Simulation summary

When an O dangling bond (backed by two Hf) near the interface of amorphous HfO2 on monolayer WSe2 (depth in a-HfO2 = 1.2 Å, relative to interface 2) is calculated with HISS (remark: one site in one model; a metastable level in HSE06; the same calculation in HSE06 missed its lab check), the Et − EV (+1/0, ML WSe2) is 0.03 eV.